## orthorhombic HfAl (space group Cmcm, No. 63), complex of an interstitial N atom and a Hf-site vacancy
DFT (PBEsol) results
remark: not checked against measurements; a lower pair with a displaced host atom isn't counted; only metastable, as the same atoms are lower as a pair
E$_f$ − E$_f$,min for N sites, Hf-rich limit bounded by zero native defect formation energy: 3.62 eV
E$_f$ − E$_f$,min for N sites, Al-rich limit bounded by zero native defect formation energy: 2.46 eV
E$_f$ − E$_f$,min for N sites at mid-range chemical potentials: 3.04 eV

## 4H-SiC, complex of substitutional P on the C site and substitutional Ti on the Si site, 4H polytype, charge 0, spin 1/2, on the quasi-cubic site of C and the quasi-cubic site of Si, about Cs symmetry, nucleus: Si with 4 C at 1.84 to 1.94 Å, 2.69 Å from the atom with the most spin, mean of 2 alike
DD-PBE0 on HSE06 geometries results
remark: not fully relaxed
integrated spin magnetization in the atom's Voronoi volume: 0.024 electrons

## gallium zinc oxide (amorphous, 1 Ga per 2 Zn), Ga atom (bonded to 4 O; 3.02 Å from the defect) at an O vacancy holding one H (charge +1; as H on metal; the missing O was bonded to 1 Ga and 3 Zn; nearest metals Zn at 1.8 Å, Zn at 1.9 Å, Zn at 2.8 Å, Ga at 3.0 Å and Zn at 3.2 Å)
LAK on r2SCAN geometries results
remark: such values missed their lab check; a learned potential made the glass; includes a lasting rearrangement of the glass
nuclear quadrupole coupling constant C_Q of ⁷¹Ga: 16.7 MHz

## additional lanthanum atom in the amorphous Ta$_{75}$Si$_{25}$ matrix, initial guess: largest voids, structure relaxed, mean across sites
DFT (r2SCAN) results
remark: a learned potential made the glass
QTAIM charge of La at the saddle point of the hop with the smallest migration barrier: 0.61 e
atoms-in-molecules (AIM) volume of La at the saddle of the easiest diffusion jump: 20.0 Å³
magnetic moment of La at the saddle point of the jump with the lowest migration barrier: 0 μ_B
NN distance of La (saddle point, lowest-barrier hop): 2.65 Å

## RhSi (space group Pnma), Fe on Rh's site, rich limits set by the pure elements or spontaneous vacancies, ignoring other compounds
RPBE on r2SCAN geometries results
remark: not checked against measurements
Fe impurity formation energy in the Rh-rich limit, referenced to bulk Fe: 1.21 eV
Fe impurity formation energy in the Si-rich limit, referenced to bulk Fe: -0.37 eV

## a-HfO$_2$/a-InGaZnO$_4$ stack, O atom (bonded to 1 In at 2.07 Å, 1 Hf at 2.07 Å and 2 Zn at 2.18 to 2.25 Å; bonded to the added Hf; 2.5 Å into the amorphous InGaZnO4 from the interface) at Hf on Ga's site with added H (charge +2; 2.3 Å into the amorphous InGaZnO4 from the interface) in a stack
HSE06 ΔSCF results
remark: atoms' shifts narrowly missed their lab check; one small model of the interface; includes a wider rearrangement of the stack
O 1s core-electron binding energy shift (ΔCEBE), zeroed at the interior average of the amorphous InGaZnO$_4$ film without the defect: 0.09 eV

## W (space group Im$\bar{3}$m, No. 229), ordered alloy with La substituting for 1 of 16 W atoms, charge-neutral W$_{15}$La cell with Pm-3m symmetry, uniaxial tensile loading along [100], all other stress components relaxed to zero
DFT (r2SCAN) results
remark: not checked against measurements; earlier instabilities weren't tested
ideal tensile strength (first maximum of the true stress): 25.2 GPa
ε$_{eng}$ at peak tensile stress: 12.5 %
solute-induced relative change in the host's ideal strength in tension: -22.1 %

## OH-terminated amorphous InGaZnO$_4$ (6.9 OH nm⁻²), band of the twist of CH2 bonded to C and N (mixed with the rock of CH3 bonded to C; the lower in wavenumber of 2 such; one mode per cell) at the reacting site before the step O-SiH2(NEt2)* + H2O → O-SiH2(OH)* + HNEt2 (earlier: SiH2(NEt2)2 binds at O-H and loses NEt2 as HNEt2), A$_{cell}$ = 1.2 nm²
r2SCAN+rVV10 results
remark: not checked against measurements; one small patch, and a learned potential made the glass
infrared intensity per cell for polarization perpendicular to the surface: 2.9 km/mol

## gaseous W(C2Me2)(CO)5⁻, doublet, in loosely held pieces, anion of: (2-butyne)pentacarbonyltungsten
ωB97X-D3(BJ) results
zero-point energy: 3.424 eV

## Mo at the Ir(111)/TaN(0001) coincidence interface with Ta-terminated WC-type TaN, 1 solute per 1.02 nm², 16:13 surface unit cell match, twist angle 13.9°, TaN strain 2.7% and 2.7%
DFT (r2SCAN) results
remark: this method missed its lab check; an idealized interface, with no sites tried inside the TaN; the host has moments that may be an artifact; the conductor would break within itself first
Rice-Wang embrittlement energy per solute atom, signed negative for embrittlers and positive for cohesion enhancers, solute ending up on the TaN fracture surface: 1.77 eV
W$_{sep}$(segregated) − W$_{sep}$(clean) per unit area, solute on the TaN fracture surface: 0.28 J/m²

## •N≡Ga3 dangling bond with an added F, near the interface of SiO$_2$ on polar-face Al$_{0.25}$Ga$_{0.75}$N, in the Al$_{0.25}$Ga$_{0.75}$N, 1.1 Å away from interface 2 with SiO$_2$, nitrogen face (000$\bar{1}$)
DFT (r2SCAN) results
remark: one site in one model; the site was built around H, so may be tight; a lower structure may be missing; the passivant doesn't stay bonded at the defect; the defect moves or rebonds away from this site; not checked against measurements
E$_b$ (positive = bound) vs. F_i at 4.8 Å depth in Al$_{0.25}$Ga$_{0.75}$N, E$_F$ = (E$_V$ + E$_C$)/2 of Al$_{0.25}$Ga$_{0.75}$N: 1.09 eV
binding energy (positive if bound) relative to interstitial F 4.8 Å into the Al$_{0.25}$Ga$_{0.75}$N, Fermi level at the CBM of Al$_{0.25}$Ga$_{0.75}$N: 0.62 eV

## amorphous 2:1:2 indium-gallium-zinc oxide, O atom (bonded to 2 In, 1 Ga and 1 Zn; 3.70 Å from the defect) at interstitial H (charge +1; as a hydroxyl; nearest metals Zn at 2.5 Å, In at 2.6 Å, In at 2.7 Å, Zn at 2.9 Å and In at 3.1 Å)
HSE06 on r2SCAN geometries results
remark: such values missed their lab check; a learned potential made the glass
C_Q (e²qQ/h) of ¹⁷O: -2.50 MHz

## Hf$_2$Si$_2$O$_5$N$_2$ glass, reaction Hf-N + H2 → Hf-H + H-N of one molecule with one Hf-N bond, site: 2.05 Å Hf–N bond selected for low product energy, Hf coordinated by 3 N and 3 O, leaving N by 1 Si and 2 Hf, angles to the bond 116° and 130°
r2SCAN+rVV10 results
remark: barely checked against measurements; a learned potential made the glass; probably about 0.2 eV too low, to judge by coupled cluster on molecules; the search is unsure in glasses with a metal; the attacked bond doesn't fully break
TS energy (relative to the isolated molecule and bare glass): 0.82 eV
energy barrier relative to the most stable pre-reaction complex at the bond: 0.46 eV

## S/Nb(110) with 9.8 S atoms nm⁻² adsorbed on the originally clean surface, reaction 1/2 S2(g) → S(surface), A = 0.92 nm² per surface cell
rev-vdW-DF2//r2SCAN+rVV10 results
remark: r2SCAN+rVV10 missed its lab check; a rebuilt layer, which a real surface needn't reach
coverage-averaged reaction energy, 0 → this coverage: -3.52 eV
average reaction energy from 6.5 per nm² to this coverage: -2.84 eV

## (001) facet of CuCl$_2$, reaction Cu(SCH3)2* → Cu vacancy + Cu(SCH3)2(g) at a top Cu atom (originally bonded to 4 Cl), A = 1.67 nm² per surface cell
RPBE//r2SCAN+rVV10 results
remark: not checked against measurements; a lower magnetic state may exist; its electronic state is in doubt
E$_{des}$(etch product): 1.30 eV

## cubic Y$_2$O$_3$, substitutional Sn on the Y site, charge -2, spin 1/2, on the Y site with 6 O at a mean 2.28 Å, about C3 symmetry, nucleus: Y with 6 O at 2.25 to 2.32 Å, 5.9 Å from the atom with the most spin, mean of 3 alike
r2SCAN on HSE06 geometries results
remark: this charge is never the stable one; the isotropic part lacks core polarization
isotropic hyperfine constant a of yttrium-89: -0.72 MHz
anisotropic ⁸⁹Y hyperfine parameter b (A∥ = a + 2b): -0.10 MHz

## amorphous 1:3:6 indium-gallium-zinc oxide, Ga atom (bonded to 4 O at 1.84 to 1.87 Å), melt-quench model no. 7, without defects
DFT (r2SCAN) results
remark: such values missed their lab check; a learned potential made the glass
nuclear quadrupole coupling constant C_Q of ⁷¹Ga: 15.4 MHz
asymmetry parameter η of the electric field gradient tensor: 0.30

## AlN(0001), with three F for every four top Al atoms, F atom (bonded to W, and to Al of the surface; one of 2 alike) of intact adsorbed WF6, coverage 1.00 per nm²
r2SCAN ΔSCF on r2SCAN+rVV10 geometries results
remark: its lab check passed, but had no case like this; the slab has an unscreened polarization field; the slab's own field lowers the top's lines by roughly 0.55 eV against the substrate's; a bond of the surface opens
F 1s core-level binding energy (CLBE, from the surface's pre-adsorption vacuum level, aligned to one measured peak): 693.36 eV

## Ge at the coincidence interface of Rh(111) with β-Si3N4(0001), substituting for Rh 0.8 Å from the interface plane, one solute atom per 1.56 nm², matched at 25:3 surface cells, rotated by 30°, Si3N4 strained by 2% and 2%
DFT (r2SCAN) results
remark: not checked against measurements; an idealized interface, with no sites tried inside the Si3N4
segregation energy relative to a substitutional site in bulk Rh (negative = favorable segregation): -0.10 eV

## GaF3(01-12) with one added GaF3 unit, reaction Ga* + F* + Si(CH3)3(OCH3)(g) → Ga(OCH3)* + SiF(CH3)3(g) at the added Ga atom (originally bonded to 6 F), 2.01 nm² cell
r2SCAN+rVV10 results
remark: not checked against measurements; a state may be metastable
ΔE$_{uptake}$ of the ligand: -0.95 eV

## hexagonal CdS (space group P6$_3$mc, No. 186), hexagonal wurtzite, shear plane (10$\bar{1}$0), shear direction [$\bar{1}$2$\bar{1}$0], cell otherwise free to deform
HSE06 on r2SCAN geometries results
remark: the same calculation in r2SCAN missed its lab check
estimated ideal shear strength (ISS) at the peak strain from r2SCAN: 3.25 GPa

## cubic BaF$_2$ (space group Fm$\bar{3}$m, No. 225), CaF2-type, under pure shear stress on (001) along [110]
DFT (PBEsol) results
remark: past the first instability in r2SCAN
Cauchy shear stress τ under 24.5% shear deformation: 4.83 GPa
Cauchy shear stress τ under 28% shear deformation: 4.93 GPa
Cauchy shear stress τ under 29.8% shear deformation: 4.84 GPa
Cauchy shear stress τ under 31.5% shear deformation: 4.67 GPa

## sphalerite (ZnS), interstitial H atom, total magnetic moment 1 μB for q = 0 and 0 μB for q = -1
DFT (r2SCAN) results
remark: one charge is never the lowest (negative U); such energies were too low in their lab check
vertical luminescence energy for conduction-band electron capture, initial defect charge 0: 0.54 eV
E$_{abs}$ for electron photoemission to the conduction band from q = -1 (vertical): 2.23 eV
photon energy of vertical emission on hole capture at charge -1, if radiative: 0.48 eV
E$_{abs}$ for hole photoemission to the valence band from q = 0 (vertical): 2.17 eV

## additional ruthenium atom in the amorphous La$_2$O$_3$ matrix, net charge +2, mean of the cells
DFT (r2SCAN) results
remark: not checked against measurements; a learned potential made the glass; a lower path may be missing; may be too low, as a lower state was found; a saddle is unconfirmed; the glass settles at the lowest site, which raises the barrier
migration energy barrier to a distance of 10 Å, referenced to the lowest site: 4.21 eV